DFT results

Crystal & Case & Method & Remark & d_min(O_ads-Hf_surf) [Å] & Shortest O-H···O hydrogen bond length, from the adsorbate's H to the acceptor [Å] & Largest adsorption-induced change in O-H bond length [Å] & Largest adsorption-induced change in C-O bond length [Å] & Largest adsorption-induced change in C-H bond length [Å] \\
\hline
HCOOH adsorbate on a hydroxylated monoclinic HfO2(001) surface with a bridging OH coverage of 7.6 per nm² & molecular adsorption, coverage 0.95 nm⁻² & r²SCAN+rVV10 & at best metastable, as a reacted form is lower in r2SCAN+rVV10 & 2.32 & 1.50 & 0.072 & -0.056 & -0.003 \\